Q: What does DFT-r2SCAN give for Mg2GaVO6 (R3, no. 146)?
A: The quadrupole coupling size (V) is 3.99 MHz and the highest NQR line (V) is 0.856 MHz.

Task: estimate the r2SCAN+rVV10 result for ordered Cs0.5Rb0.25K0.25Br (P2/m, no. 10).
Answer: quadrupole coupling size (K) 0.601 MHz and highest NQR line (K) 0.305 MHz